Simulation summary

## SrMgCu₂As₂ in No. 164
DFT-PBEsol results
remark: without LO-TO splitting
highest optical phonon frequency at Γ: 258 cm⁻¹

## SnGe₃O₄ in No. 1, (001) in-plane biaxial strain of +0.75%
r2SCAN+rVV10 results
remark: without LO-TO splitting
highest optical phonon frequency at Γ: 593 cm⁻¹